With optB88-vdW, we obtain for BaCaAg₂AsP in C2/m (remark: doubtful: it includes the strain energy of another functional's geometry) a BaCaAg₂As₂–BaCaAg₂P₂ mixing energy (P3̄m1 endmembers as reference) of 1.943 meV per atom.